Crystal	Space group	Theory	Remark	net magnetic moment μ [μB/atom]
MgAl5	P6/mmm	r2SCAN+rVV10	-	0.0
AgTi<sub>15</sub>N<sub>8</sub>	Imm2, no. 44	DFT (r2SCAN)	-	0.0
BaPb<sub>3</sub>Bi	R3m, no. 160	DFT (r2SCAN)	-	0.0
ErZnAsO	P4/nmm, no. 129	DFT (r2SCAN)	4f moments left out	0.0
HfRh<sub>3</sub>B	Pm-3m, no. 221	DFT (PBEsol)	-	0.0
Bi<sub>8</sub>SnGe<sub>5</sub>O<sub>24</sub>	I-4, no. 82	r2SCANh	-	0.0
Pb<sub>3</sub>SnO<sub>8</sub>	P3<sub>2</sub>21, no. 154	DFT (r2SCAN)	-	0.0
SrPd<sub>3</sub>Cu<sub>2</sub>	P6/mmm, no. 191	DFT (r2SCAN)	-	0.0